Simulation summary

Task: estimate the PBEsol on HSE06 geometries result for an O vacancy with added N (charge +3; spin moment 2 μB; 0.1 Å into the amorphous HfO2 from the interface; nearest its centre are N at 0.0 Å, O at 1.2 Å and In at 2.3 Å) in a stack of a-HfO2/a-InGa3Zn2O8 stack (remark: atoms' shifts narrowly missed their lab check; one small model of the interface; includes a wider rearrangement of the stack; atoms move off their sites).
Answer: initial-state contribution to the defect-induced O 1s binding-energy shift of an atom 1.2 Å from the defect's center 3.14 eV, initial-state contribution to the defect-induced In 3d binding-energy shift of an atom 2.3 Å from the defect's center 0.58 eV, initial-state contribution to the defect-induced Hf 4f binding-energy shift of an atom 2.6 Å from the defect's center 0.47 eV, defect-induced O 1s BE shift without final-state effects (one atom 2.8 Å from the defect center, lower signed value of the 2 site types there) 0.31 eV, change in O 1s binding energy on introducing the defect (initial-state model, single atom, higher in value of 2 kinds of site 2.8 Å from the defect centre) 0.47 eV and defect-induced O 1s BE shift without final-state effects (one atom 2.9 Å from the defect center, lower signed value of the 2 site types there) 0.11 eV

Task: estimate the r2SCAN meta-GGA result for Mn on Ge's site at the 90° Shockley partial in Ge (space group Fd-3m) (Burgers vector 1/6⟨112⟩, line along ⟨110⟩, glide plane (111), core structure: glide set, with the single-period reconstruction, one defect per 16.1 Å of line).
Answer: Mn nearest-neighbour distance at the dislocation core (q = -1) 2.47 Å, Löwdin Q(Mn), core site, charge state -1 0.98 e, Hirshfeld-projected atomic moment of manganese at the dislocation core for defect charge -1 3.95 μ_B, lowest-energy site to core center distance (q = -1) 1.2 Å and Voronoi excess volume, before segregation, of its most favourable core site at charge -1 -0.6 %

Task: estimate the binary-encounter-Bethe (BEB) theory on G0W0 levels//ωB97X-D3(BJ) result for gaseous SbMe2(NEtMe) (name: (ethylmethylamido)dimethylantimony) (remark: not checked against measurements).
Answer: total electron-impact ionization cross section Q_ion(10 eV) 0.668 Å², total electron-impact ionization cross section Q_ion(12 eV) 1.75 Å², total electron-impact ionization cross section Q_ion(15 eV) 4.19 Å², total electron-impact ionization cross section Q_ion(20 eV) 9.57 Å², total electron-impact ionization cross section Q_ion(30 eV) 17.0 Å² and total electron-impact ionization cross section Q_ion(50 eV) 22.4 Å²

Task: estimate the HSE06 ΔSCF on r2SCAN geometries result for Ga on Si's site next to interstitial Ni in diamond cubic Si (space group Fd-3m) (charge -1, atom: Ga with 4 Si at 2.39 Å and 1 Ni at 3.06 Å, part of the defect) (remark: such values missed their lab check, which had only other elements; one k-point can split like atoms by about 0.3 eV).
Answer: Ga 2p XPS chemical shift vs. Ga on the Si site (q = -1) 0.07 eV

Task: estimate the transition-state theory on r2SCAN+rVV10 result for the reaction Hf-O + H2S → Hf-SH + H-O of one molecule with one Hf-O bond in amorphous phase of HfSiO4 (for a single typical 2.07 Å bond, target Hf 6-fold coordinated by O, leaving O attached to 1 Si and 2 Hf at 100° and 141° to the bond) (remark: not checked against measurements; a learned potential made the glass; may be several orders of magnitude too high; the search is unsure in glasses with a metal; the attacked bond doesn't fully break; no tunnelling or back reaction).
Answer: log10 of the rate constant in s⁻¹ from the pre-reaction complex at 25 °C 3.7 and log10 per-bond rate (s⁻¹, equilibrated with 1 bar of gas, 25 °C) -26.3

Q: What does GGA-PBEsol give for the band of the Si-O stretch of OH bonded to Si (2 modes per cell) at the reacting site after the step O-MoCl4* + H2O → O-MoCl3(OH)* + HCl (earlier: MoCl5 binds at O-H and loses Cl as HCl) on SiO2(101) (α-cristobalite, 4.9 single silanols/nm²) (cell area 1.6 nm²) (remark: the product may have lower forms)?
A: The average bond length for the stretching mode is 1.642 Å.

Task: estimate the r2SCAN meta-GGA result for a single interstitial Zn atom in a-HfO2 (net charge +2, mean of the cells) (remark: not checked against measurements; a learned potential made the glass).
Answer: activation barrier for moving 10 Å from the ground-state site 2.57 eV

Task: estimate the HSE06 on r2SCAN geometries result for BAs (space group F-43m) (in biaxial tension in (110), equal strains in the plane, free along its normal) (remark: on a coarse k-mesh that may miss the band edges).
Answer: bandgap at the r2SCAN peak stress 0.68 eV

Task: estimate the B3LYP-D4/C-PCM result for the transition state in the aqueous oxidation of the Ge-H bond of GeH(SiH3)2-H (a cluster model of SiGe) by H2SO5 (3 further explicit waters, etchant at 1 mol/L, its parts already together, one-step oxidation; at this point: Ge-O forms, H-O forms, Ge-H breaks, O-O breaks and H transfer).
Answer: Ge–H(leaving group) distance 1.631 Å, modulus of the imaginary frequency ω_i 778 cm-1, interatomic distance r(Ge-O) for the developing bond 3.031 Å and angle between the forming bond and the leaving-group bond 7 deg

Task: estimate the rev-vdW-DF2 result for the band of the symmetric Si-Cl stretch of Cl bonded to Si (mixed with the Hf-O stretch of O bonded to three Hf and Si; skeletal bend at Si bonded to two Cl, two O and Si; the lower in wavenumber of 2 such; one mode per cell) at the reacting site after the step O-H* + Si2Cl6 → O-Si(SiCl3)Cl2* + HCl (SiCl3 = trichlorosilyl) on hydroxylated (-111) surface of monoclinic HfO2 with 2.3 terminal OH/nm² and 2.3 bridging OH/nm² (cell area 1.3 nm²) (remark: the product may have lower forms).
Answer: average bond length for the stretching mode 2.067 Å

Q: What does ωB97M-V/SMD//B3LYP-D4 give for the aqueous cleavage of the Si-O bond of Si(CH3)(OH)2-OSiH3 (a cluster model of a low-k organosilicate) by OH⁻ (2 further explicit waters, etchant at 1 mol/L, associative path) (remark: this method missed its lab check)?
A: The electronic complexation energy (reactant complex minus separated reactants) is -79.8 kJ/mol, the electronic energy ΔE of the first TS (formation of the silicon-oxygen bond) with the isolated reactants as zero is -27.6 kJ/mol, the ΔE_elec of the intermediate (adduct) vs. separated reactants is -56.7 kJ/mol, the electronic energy of TS2 (Si-O bond cleavage) relative to the separated reactants is -45.7 kJ/mol and the electronic energy of the product complex relative to the isolated reactants is -90.5 kJ/mol.

Task: estimate the LAK on r2SCAN geometries result for a metal with a share of the trapped electrons at an O vacancy (charge 0) in non-crystalline In–Ga–Zn oxide with [In]:[Ga]:[Zn] = 3:2:1 (remark: such values missed their lab check, which had only other elements; a learned potential made the glass; some sites may ionize in a larger cell; some sites aren't minima in HSE06; some sites include a lasting rearrangement of the glass).
Answer: mean magnitude of the ¹¹⁵In quadrupolar coupling constant C_Q over the 9 sites coordinated by 5 O 196 MHz

Q: What does GGA-PBEsol give for an anatase TiO2 supercell of 16 formula units with 1 Y and 1 P substituting for Ti (lowest-energy arrangement found, relaxed stress-free, SG Pm, a ≤ b per the ideal anatase lattice, single domain at 0 K with strain fixed) (remark: the same calculation in r2SCAN+rVV10 missed its lab check; the cell is polar, so this may be a frozen ferroelectric's response)?
A: The lowest principal value of the static dielectric constant κ is 24.2, the intermediate principal value of the static permittivity tensor is 56.0 and the static dielectric constant κ along the highest-permittivity principal axis is 88.3.

Q: What does GGA-PBEsol give for wurtzite BeO doped with 8.33% Mg on the cation sites (σ = 0, Be44Mg4O48 SQS (one configuration), homogeneous P reversal, wurtzite → h-BN-like → inverted wurtzite) (remark: the same calculation in r2SCAN+rVV10 missed its lab check; real films switch at far lower fields)?
A: The forward-switching intrinsic E_c, from the steepest gradient of the energy–polarization path is 43.3 MV/cm and the intrinsic coercive field from the maximum slope of the switching path, backward is 43.4 MV/cm.

Task: estimate the r2SCAN+rVV10 result for the band of the S-C stretch of CH2 bonded to C and S (one mode per cell) at the reacting site after the step EtSH → SEt* + H* (EtSH dissociates at a bond to H) on Ru(0001) with no preadsorbed species (cell area 1.0 nm²) (remark: not checked against measurements; the product may have lower forms).
Answer: infrared intensity per cell for polarization perpendicular to the surface 0.8 km/mol

Task: estimate the GGA-PBEsol result for a single Mn adatom at a close-packed step of Pt(100) (remark: the same calculation in r2SCAN+rVV10 missed its lab check on barriers).
Answer: activation energy for adatom hopping on the upper terrace 0.954 eV, ledge diffusion barrier, hopping at the foot of the step 0.650 eV, hopping barrier for interlayer transport down the step, measured from the upper-edge site 1.056 eV, Ehrlich–Schwoebel barrier for hopping (step-descent saddle energy minus terrace saddle energy) 0.237 eV, step-descent barrier by exchange, from the upper step edge 0.921 eV and Ehrlich–Schwoebel barrier for exchange (step-descent saddle energy minus terrace saddle energy) 0.102 eV

Task: estimate the r2SCAN+rVV10 result for Pd(111) + 30.5 F/nm² (adsorbed on the bare surface) (0.79 nm² surface cell) (remark: a rebuilt layer, which a real surface needn't reach; from a provisional projection; its electronic state is in doubt; r2SCAN+rVV10's magnetism here may be an artefact).
Answer: bond-averaged F-Pd ICOHP for added F atoms with Pd coordination number 2 -2.38 eV and ⟨ICOBI⟩(F–Pd), added F, CN_Pd = 2 0.32

Task: estimate the optB86b-vdW result for In2S3 bilayer (α-In2Se3 type) with the upper layer fourfold side down on the lower layer fourfold side up, sliding from AcBbA BcCaB to AcBbA CaAbC (+4% in-plane biaxial strain, sites labeled bottom to top, uppercase for anions and lowercase for cations) (remark: not checked against measurements; this method probably binds layers somewhat too strongly).
Answer: E_b 19.26 meV/Å^2

Task: estimate the HISS result for interstitial O near the interface of amorphous HfO2 on amorphous In2O3 (1.4 Å into the amorphous In2O3 from interface 1, bonded to 2 In + 1 O at charge +2, bonded to 4 In at charge -2) (remark: one site in one model; not converged with the cell's size; its depth differs with its charge; the same calculation in HSE06 missed its lab check).
Answer: Hubbard U of the defect level, U_eff, with q = 0 as the middle charge state 1.47 eV

Task: estimate the G0W0@ωB97X-D3(BJ)//ωB97X-D3(BJ) result for gaseous C5F10O (name: perfluoro(3-methyl-2-butanone)) (remark: not checked against measurements).
Answer: electron binding energy of occupied level 18, numbered downward from the highest with degenerate levels taken together 24.9 eV, electron binding energy of occupied level 19, numbered downward from the highest with degenerate levels taken together 25.5 eV, electron binding energy of occupied level 20, numbered downward from the highest with degenerate levels taken together 27.6 eV, electron binding energy of occupied level 21, numbered downward from the highest with degenerate levels taken together 34.8 eV and electron binding energy of occupied level 22, numbered downward from the highest with degenerate levels taken together 39.3 eV

Task: estimate the optB86b-vdW on r2SCAN geometries result for Ti diffusion by exchange with a vacancy in rhodium aluminide (space group Pm-3m, cubic) (substitutional on the Rh site, paired with V_Rh) (remark: the same calculation in r2SCAN missed its lab check; an upper bound).
Answer: activation energy for diffusion with a frozen-in vacancy concentration 3.29 eV

Q: What does GGA-PBEsol give for the band of the symmetric Ti-O stretch of O bonded to three Ti (the lower in wavenumber of 2 such; 11 modes per cell) on TiN(111), with a full layer of O in the places of the next N (cell area 0.9 nm²) (remark: not checked against measurements; an idealized termination)?
A: The infrared intensity per cell for polarization perpendicular to the surface is 0.0 km/mol.

Q: What does transition-state theory on r2SCAN+rVV10 give for the reaction Si-CH3 + CH3OH → Si-OCH3 + CH4 of one molecule with one Si-CH3 bond in porous organosilicate glass (SiCOH) with two methyl groups to three Si (modelled as Si27C18O45H54) (at one 1.84 Å bond picked as typical, with the attacked Si bonded to 3 O and 1 C, and the leaving C to 3 H and 1 Si at angles of 109°, 111° and 112° to the bond) (remark: not checked against measurements; the glass is a bond-switching model; no tunnelling or back reaction)?
A: The base-10 logarithm of the ZPE-inclusive rate prefactor in s⁻¹ at 900 °C is 11.5.

Q: What does r2SCAN+rVV10 give for the etch step CH2F2(g) → CH2 (on 1 N) + 2 F (each on 1 Al), with the surface's Al-N formed, and Al-N parted (CH2F2 breaking its C-F bond) on bare AlN(10-10) (0.93 nm² cell) (remark: crowded by its periodic images)?
A: The highest occupied orbital energy of the initial slab on the absolute vacuum scale is -5.85 eV, the energy of the lowest unoccupied state of the initial slab, referenced to vacuum is -2.73 eV and the Δμ_⊥ per cell (initial surface → TS, outward positive) is 0.18 e Å.